Relaxed structures from a DFT study of the recoil ejection of Mo from the surface of initially bare Mo(100), then modified (added N: 7.6 per nm²)

They can include metastable forms, forms that only their symmetry keeps from distorting, and reference structures, such as a clean host or a free molecule. Many lattices were held, and may come from another functional. Learned potentials proposed many of the starting structures, and made any amorphous part.

A slab (56 Mo and 6 N atoms), relaxed in r2SCAN with the first 16 atoms held:
62
Lattice="8.8926 0 0 0 8.8926 0 0 0 23.9" pbc="T T F"
Mo 2.223 0 2
Mo 6.67 0 2
Mo 0 2.223 2
Mo 4.446 2.223 2
Mo 2.223 4.446 2
Mo 6.67 4.446 2
Mo 0 6.67 2
Mo 4.446 6.67 2
Mo 0 0 3.572
Mo 4.446 0 3.572
Mo 2.223 2.223 3.572
Mo 6.67 2.223 3.572
Mo 0 4.446 3.572
Mo 4.446 4.446 3.572
Mo 2.223 6.67 3.572
Mo 6.67 6.67 3.572
Mo 6.667 0.003 5.132
Mo 0.006 2.222 5.131
Mo 4.44 2.218 5.139
Mo 2.228 4.449 5.137
Mo 6.662 4.438 5.133
Mo 4.447 6.669 5.132
Mo 8.887 6.664 5.131
Mo 2.223 8.883 5.142
Mo 0 0.008 6.707
Mo 2.226 2.225 6.697
Mo 6.663 2.224 6.686
Mo 0.006 4.451 6.694
Mo 4.445 4.451 6.707
Mo 2.227 6.678 6.698
Mo 6.665 6.679 6.683
Mo 4.439 8.891 6.718
Mo 2.258 0.019 8.299
Mo 4.478 2.22 8.278
Mo 8.875 2.202 8.266
Mo 2.246 4.413 8.281
Mo 6.66 4.462 8.259
Mo 0.011 6.678 8.256
Mo 4.422 6.669 8.273
Mo 6.635 8.87 8.276
Mo 8.854 0.041 9.817
Mo 2.218 2.227 9.785
Mo 6.68 2.237 9.777
Mo 0 4.455 9.777
Mo 2.205 6.667 9.793
Mo 6.697 6.686 9.752
Mo 4.479 4.451 9.878
Mo 4.425 8.889 9.918
Mo 4.399 2.312 11.433
Mo 6.651 4.258 11.439
Mo 4.607 6.666 11.424
Mo 6.729 0.128 11.469
Mo 2.202 4.572 11.481
Mo 8.705 6.553 11.468
Mo 1.943 8.5 11.521
Mo 0.333 2.393 11.565
N 0.032 0.367 11.897
N 6.481 2.226 11.882
N 2.373 2.411 11.884
N 0.023 4.514 11.88
N 2.535 6.6 11.919
N 6.65 6.796 11.861
